Simulation summary

PBEsol predicts that the Ni-Au compound Ni4Au3 (space group I4/mmm, tetragonal) (FM spin arrangement) has a formation energy of 0.09 eV per atom.

PBEsol gives copper thallium aluminum selenide (Cu2TlAlSe4) (space group Aem2, orthorhombic) a formation energy of -0.37 eV per atom.

PBEsol predicts that Cd3Mg2Se5 (space group Imm2) has a formation energy of -0.82 eV per atom.

MACE-MPA-0 (machine-learned potential) gives Sc4SnSbTe2 (space group P2/m, monoclinic) a formation energy of -0.98 eV per atom.